Calculated properties

amorphous SiO₂ with 4.1 OH/nm², MoOCl4 adsorbed on a full inhibitor layer of acetic acid (bound by AcOH + OH* → C2H3O2* + H2O; 3.4 per nm²), cell footprint 1.45 nm² by r²SCAN+rVV10 (remark: one patch of a glass that a learned potential made; the slab has a lower form) => closest Mo···O contact, Mo of the molecule to O of an inhibitor 2.30 angstrom, z(Mo, precursor) − z(top heavy atom, undisturbed layer) 0.1 angstrom, net charge of the adsorbed molecule by Bader charge analysis -0.05 e
amorphous Si₃N₄ with 4.3 NH₂ and 4.3 NH per 100 Å² of surface, MoOF4 adsorbed on a full inhibitor layer of acetylacetone (enol) (bound by Hacac + NH2* → C5H7O2* + NH3; 3.4 per nm²), cell footprint 1.16 nm² by r²SCAN+rVV10 (remark: one patch of a glass that a learned potential made; the slab has a lower form) => closest Mo···O contact, Mo of the molecule to O of an inhibitor 2.21 angstrom, z(Mo, precursor) − z(top heavy atom, undisturbed layer) 1.2 angstrom, net charge of the adsorbed molecule by Bader charge analysis -0.14 e